DFT results

crystal & symmetry & case & method & remark & result \\
\hline
ordered In₀.₅GaAl₀.₅O₃ & R3 & (0001) plane strained biaxially by +1%, remaining dimensions unchanged & PBE0@PBE & - & calculated lowest direct band-gap energy E_dir 4.598 eV \\
Ta2SiGe & Pmmm & - & PBE & - & atomic volume 16.4 Å³/atom \\
In2PSb & R3m & - & r2SCAN+D3(BJ) & doubtful: it includes the strain energy of another functional's geometry & ΔHf -0.22 eV/atom \\
MoVS4 & P-6m2 & -3.6% biaxial strain in the (0001) plane & PBE+D3(BJ) & - & lattice parameter a 3.032 Å; cell parameter along the c axis 11.99 Å; mass density 4.788 g/cm^3; avg. NN distance rNN 2.345 Å; minimum first-shell coordination distance d_min of S 2.313 Å; maximum first-shell S–neighbour separation r_max 2.376 Å \\